DFT results

crystal	symmetry	case	method	computed band-gap energy [eV]
AgSrBa	I4mm	-	HISS	0.00
HfSc2Mg	Cmmm	-	HISS+SOC	0.00
Ti3GeO8	C222	-	hybrid DFT (HSE06)	3.95
Ni2Nb	Cmcm	+0.8% equibiaxial strain in (001)	hybrid DFT (HSE06)	0.00
Ti2Te	P6_3/mmc	-	HISS	0.00
MgCo6P4	P-6m2	-	PBEsol+DMFT	0.00
Al5P3As2	Imm2	-	hybrid DFT (HSE06)	2.03
SnHfTe3S	P-1	-	HSE12s	0.00